Calculated properties

Mg4Au5Sn (P4/mmm) | r²SCAN | reflectance (λ = 450 nm) 81 % | reflectance (λ = 550 nm) 84 % | reflectance (λ = 633 nm) 85 % | reflectance (λ = 650 nm) 84 %
C11H12Cl2 (P-1) | r2SCAN+rVV10 | hole mass m$_h$ at 13 degrees from [01−1] 3.8 mₑ | m* of holes at 11° from the a-axis 9.2 mₑ